Computed values

formula  system  functional  Si-O Wiberg bond order (bond to the leaving group)  intrinsic atomic orbital charge on the central Si [e]  intrinsic atomic orbital charge on the leaving O [e]  Si-F Wiberg bond order (new bond)
intermediate in the aqueous cleavage of the Si-O bond of Si(OH)3-OGe(OH)3 (a cluster model of SiGe's oxide) by F⁻ with NH4⁺  3 further explicit waters, etchant at 1 mol/L, its parts already together, associative path; at this point: adduct  ωB97M-V/SMD//B3LYP-D4  0.54  1.91  -0.98  0.48